Th at the Σ3 (111)[1-10] symmetric tilt grain boundary in fcc Ir, substituting for Ir on the boundary plane, one solute atom per 0.77 nm² by r2SCAN meta-GGA (remark: this method missed its lab check) -> segregation energy from a substitutional site in bulk Ir (negative if bound) 0.02 eV
wurtzite GaN (P63mc), interstitial N next to interstitial N, charge +2 by r2SCAN meta-GGA (remark: such values missed their lab check) -> initial-state N 1s binding-energy shift from the perfect crystal (one atom 3.9 Å from the defect's centre) 0.97 eV
bare α-quartz SiO2(0001), closed by siloxane bridges, etch step (*O)4Si + HF(g) + HF(g) → (*O)3SiF + *OH + HF(g) (HF breaking the Si-O back bond, with a second HF as the proton's relay), 1.44 nm² cell by r2SCAN+rVV10 (remark: this method missed its lab check on barriers; a higher saddle may lie on the way; a lower path may exist) -> activation barrier (from the adsorbed state) 2.93 eV, transition-state energy (relative to the separated reactants) 2.22 eV, reverse barrier (from the adsorbed products) 3.16 eV
bare TiSi2 (C54) (001), RuO4 adsorbed, 1.57 nm² cell by transition-state theory on optB88-vdW//r2SCAN+rVV10 (remark: not checked against measurements; includes a rearrangement of the surface; the adsorbed molecule has a nearly broken bond; the slab has a lower form) -> Arrhenius activation energy of molecular desorption (250 °C) 6.85 eV, log10 of the rate constant of molecular desorption in s⁻¹ (150 °C) -63.9, log10 of the rate constant of molecular desorption in s⁻¹ (250 °C) -48.3, log10 of the rate constant of molecular desorption in s⁻¹ (350 °C) -37.7, log10 of the rate constant of molecular desorption in s⁻¹ (450 °C) -30.1
single Al atom adsorbed on a suspended h-BN monolayer by r2SCAN+rVV10 -> most stable charge with Fermi level in mid gap 0.00 e
a-InGaZnO4 at a low density of 5.53 g/cm³, O atom (bonded to 1 In, 1 Ga and 1 Zn; 3.35 Å from the defect) at interstitial H (charge +1; as a hydroxyl; nearest metals In at 2.6 Å, Ga at 2.6 Å, In at 3.0 Å, Ga at 3.0 Å and Zn at 3.5 Å) by r2SCAN meta-GGA (remark: such values missed their lab check; a learned potential made the glass; includes a lasting rearrangement of the glass) -> quadrupole coupling C_Q of ¹⁷O 3.36 MHz, field-gradient asymmetry η 0.86
rearranged form of amorphous Si3N4 with NH2 and NH, after adsorbing 5.2 HCl per nm², removal of one surface atom as SiCl4(g), 1.16 nm² cell by r2SCAN+rVV10 (remark: not checked against measurements; a rebuilt layer, which a real surface needn't reach; an upper bound; one patch of a glass that a learned potential made) -> removal energy (at the easiest site found, with any ligands taken from the surface) 4.53 eV
an isolated pair of neutral Si and I atoms, lowest electronic state found, head-on collision, by centre-of-mass energy by scalar-relativistic Hartree-Fock (remark: not checked against measurements) -> distance of closest approach (at 1 eV) 1.953 Å, distance of closest approach (at 3 eV) 1.854 Å, distance of closest approach (at 10 eV) 1.660 Å, distance of closest approach (at 30 eV) 1.412 Å, distance of closest approach (at 100 eV) 1.084 Å, distance of closest approach (at 300 eV) 0.811 Å
non-crystalline In–Ga–Zn oxide with [In]:[Ga]:[Zn] = 2:1:1, Zn atom (bonded to 4 O; 3.73 Å from the defect) at interstitial H (charge +1; as a hydroxyl; nearest metals In at 2.6 Å, In at 2.8 Å, Ga at 2.8 Å, In at 2.9 Å and Ga at 3.1 Å) by r2SCAN meta-GGA (remark: such values missed their lab check; a learned potential made the glass) -> quadrupole coupling C_Q of ⁶⁷Zn -13.9 MHz, field-gradient asymmetry η 0.83
molecule of O2 occupying an interstice in an amorphous oxide of In and Zn in the atomic ratio 1:3, at a site beside a void where it rests at charge 0 as a triplet O2 molecule, with O bonded to no metal, and O bonded to Zn at 2.27 Å by r2SCAN meta-GGA (remark: a learned potential made the glass; not checked against measurements, and a related check on crystals missed; one site in one model) -> transition level below conduction band (0/-1) 0.59 eV
cleavage of the MoOCl2(AsH3)–O bond in gas-phase MoO2Cl2(AsH3) by B2GP-PLYP-D3(BJ)//ωB97X-D3(BJ) (remark: not checked against measurements; a ground state's spin is unsure) -> bond dissociation energy at 0 K 5.90 eV
gaseous GeMe3(CF3), name: trimethyl(trifluoromethyl)germane by ωB97X-D3(BJ) -> zero-point energy 3.392 eV
ZrO2:La (Pca2₁, 6.25% cation-site substitution, 1.56% of O sites vacant for charge balance), stress-free, one quasi-random Zr30La2O63 cell by DFT-LDA (remark: not checked against measurements) -> lattice constant a 5.239 Å, lattice constant b 5.041 Å, lattice constant c 5.076 Å
free-standing (110) slab of cubic (Fm-3m) ZrO2 with 12 cation layers, bare, held to its symmetry by r2SCAN+rVV10 (remark: not checked against measurements; keeps its phase only while its symmetry is held; the k-mesh can miss a band edge) -> ionisation energy (mean of both faces) 5.19 eV, electron affinity (mean of both faces) 1.76 eV, calculated band gap (counting any surface states) 3.44 eV
cyclo[C(CHCH)CHCHCHCH]_ad + O_ad → cyclo[C(CHC)CHCHCHCH]_ad + OH_ad on the (110) surface of Mo by harmonic transition-state theory on optB88-vdW//rev-vdW-DF2 (remark: the same calculation in rev-vdW-DF2 missed its lab check on barriers) -> log10 of the forward rate constant in s⁻¹ (200 °C, per site at unit coverages) -0.3, log10 of the forward rate constant in s⁻¹ (300 °C, per site at unit coverages) 2.0, log10 of the forward rate constant in s⁻¹ (400 °C, per site at unit coverages) 3.7, log10 of the backward rate constant in s⁻¹ (300 °C, per site at unit coverages) 9.6
interstitial H near the interface of amorphous SiO2 on amorphous InGaZnO4, 6.0 Å into the amorphous InGaZnO4 from interface 2, bonded to 1 O at charge +1, bonded to 1 In + 1 Zn at charge -1 by HSE06 hybrid DFT (remark: one site in one model) -> net spin moment (charge state -1) 0.00 μB, length of the H atom's shortest bond, to Zn (charge state -1) 1.7 Å, intrinsic atomic orbital (IAO) charge of the H atom (charge state -1) -0.39 e
hydrogenated amorphous silicon carbide (SiC:H) with 42% H (modelled as Si40C44H60), reaction Si-H + HCl → Si-Cl + H2 of one molecule with one Si-H bond, at the bond with the lowest transition state found by r2SCAN on r2SCAN+rVV10 geometries (remark: barely checked against measurements; the glass is a bond-switching model; probably about 0.2 eV too low, to judge by coupled cluster on molecules) -> activation barrier (from the molecule's lowest state beside the bond) 0.65 eV
aqueous equilibrium [Ce(H2O)8]³⁺ + H2O ⇌ [Ce(OH)(H2O)8]²⁺ + H⁺ by r2SCAN-D4/SMD//B3LYP-D4 with 12 explicit outer waters (remark: the same calculation in ωB97M-V/SMD missed its lab check; the method's mean absolute error on like measurements is 2.6 log units; Ce's f orbital was held fixed, which can move it by several kJ/mol) -> pKa at 25 °C 6.2
monoclinic hafnium zirconate (HfZrO4) (Pc), Co at the Hf position, net spin 4 μB at charge +1 and 5 μB at charge 0, in a metastable form at charge +1 by HISS (remark: the same atoms are lower as another defect; may be a broken-symmetry spin state; such values missed their lab check) -> emission width at 0 K (electron capture at charge +1) 0.55 eV
Ru(CO)3⁻ formation from gaseous Ru(CO)3(OH2) by electron-induced dipolar dissociation with loss of H2O⁺ by PBE0-D3(BJ)//ωB97X-D3(BJ) (remark: not checked against measurements) -> thermochemical threshold energy at 0 K 11.52 eV
NH3 overlayer on NiSi(111) with both Ni and Si exposed, 1.16 nm² cell by r2SCAN+rVV10//rev-vdW-DF2 (remark: not checked against measurements) -> mean adsorption energy per adsorbate (negative if bound) (0.9 per nm²) -1.38 eV
HfO2:Er (Pca2₁, 6.25% cation-site substitution, 1.56% of O sites vacant for charge balance), (111) film at +2% biaxial strain, one quasi-random Hf30Er2O63 cell, single domain, axis 1 the long one and 3 along the polarization as counted from fluorite by r2SCAN meta-GGA (remark: not checked against measurements) -> piezoelectric constant d33,f of a clamped film (along its normal) -0.24 pm/V
ZrO2:Mn (Pca2₁, 3.12% cation-site substitution, 1.56% of O sites vacant for charge balance), stress-free, one quasi-random Zr31MnO63 cell, uniform polarization reversal with oxygen crossing the cation planes, through Pbcm by HSE06 on r2SCAN+rVV10 geometries -> calculated band gap (at the transition state) 3.56 eV
gas-phase ligand exchange between WF6 and Al(C2H5)3 to form W(C2H5)F5 and Al(C2H5)2F by PBE0-D3(BJ)//ωB97X-D3(BJ) (remark: not checked against measurements) -> reaction enthalpy at 298 K -45.6 kJ/mol